r2SCAN+rVV10 predicts that the (010) surface of CdZnSe2 (Cm) (ending in CdZnSe2 over CdZnSe2) has an outward shift δz of outer Zn atoms with respect to mid-slab of -0.55 Å and an outward shift δz of outer Cd atoms with respect to mid-slab of -0.44 Å.
DFT (r2SCAN) predicts that the (101) facet of K4ThMo4O16 (I41/a) (terminated by O (out of KO), with K (out of KMo), Mo (out of KMo), 2 O, O, O, K (out of KO) and 2 O beneath) has an energy of filled surface states above the top of the valence band of 0.47 eV and an azimuthally averaged tensile surface stress of 0.1 N/m.
r2SCAN+rVV10 with HSE06 band edges gives a sulfur-on-germanium antisite defect (S_Ge) in β-GeS2 (P21/c) (site 4e at 0.34 0.5 0.7, in the growth that favours it most) (remark: further charges may be stable) a formation energy with the Fermi level at midgap of 2.06 eV.
hybrid DFT (HSE06) gives the (010) facet of La2MgZnSe5 (Cmc21) (Se-terminated, with Se beneath, from the bulk band edges) a CBM depth below vacuum of 4.5 eV.
DFT (r2SCAN) predicts that GdYO3 (Pnma) has a formation energy per atom of -3.7 eV per atom.
hybrid DFT (HSE06) predicts that gallium-site aluminum paired with a gallium interstitial (Al_Ga–Ga_i) in wurtzite GaN (remark: Al_Ga–Ga_i(+3) has rearranged away from the named sites) has a total magnetization for charge state q = +3 of 0 μB.
DFT (r2SCAN) gives a neutral S vacancy in SrMg(SO4)2 (R-3) (S-rich) a net magnetic moment change Δμ of 0.0 μB.
hybrid DFT (HSE06) gives the oxygen vacancy (V_O) in GeO (Pca21) an ε(+2/+1) − Ev of 0.04 eV, an Ec − ε(+2/+1) of 2.67 eV, an ε(+1/0) − Ev of 0.39 eV, an Ec − ε(+1/0) of 2.32 eV, an ε(0/-2) − Ev of 1.82 eV and an Ec − ε(0/-2) of 0.89 eV.
hybrid DFT (HSE06) gives interstitial O in Li5AlO4 (Pbca) (remark: further charges may be stable) an ε(+1/0) − Ev of 0.42 eV, an Ec − ε(+1/0) of 6.21 eV, an ε(0/-2) − Ev of 3.97 eV and an Ec − ε(0/-2) of 2.66 eV.
DFT (r2SCAN) gives the (10-2) facet of CuZn2IrO6 (P21/c) (terminated by half a plane of Cu, with O beneath, from the bulk band edges) a valence band maximum below the vacuum level of 6.0 eV.
hybrid DFT (HSE06) gives P on In's site next to Se on P's site in zinc-blende InP (F-43m) (remark: at or just beyond a band edge in HSE06) an ε(+3/+2) − Ev of -0.02 eV and an Ec − ε(+3/+2) of 1.37 eV.
hybrid DFT (HSE06) gives the (101) facet of Ga2GeSe (I-42d) (terminated by half a plane of Ga, with Se beneath, from the bulk band edges) a CBM depth below vacuum of 3.9 eV.
r2SCAN with HSE06 band edges predicts that oxygen-site carbon (C_O) in Mg3WO6 (R-3) (site 18f at 0.02 0.19 0.89, in the growth that favours it most) (remark: further charges may be stable) has an E_form at the VBM (q = +4) of -7.00 eV, an E_form at the VBM (q = +3) of -3.96 eV, an E_form at the VBM (q = +2) of -1.14 eV, an E_form at the VBM (q = +1) of 1.74 eV, an E_form at the VBM (q = 0) of 5.12 eV and an E_form at the VBM (q = -1) of 8.63 eV.
hybrid DFT (HSE06) predicts that a hydrogen interstitial (H_i) in ScInF4 (C2/c) (remark: further charges may be stable) has an ε(+1/-1) − Ev of 1.83 eV and an Ec − ε(+1/-1) of 1.85 eV.
r2SCAN+U gives the (010) facet of Ca2MnVO6 (P21/m) (terminated by 2 O, with MnV beneath, from the bulk band edges) a valence band maximum below the vacuum level of 6.4 eV.
hybrid DFT (HSE06) predicts that the (112) facet of InPS4 (I-4) (S-terminated, with 2 S beneath, from the bulk band edges) has a valence band maximum below the vacuum level of 7.7 eV.